First-principles data

[derived from Eliashberg theory (on r²SCAN's linear response, with PBEsol's spin-orbit correction)] trigonal ScHf2N3 (space group #164): thermodynamic critical field μ₀H_c(T = 0 K) = 39 mT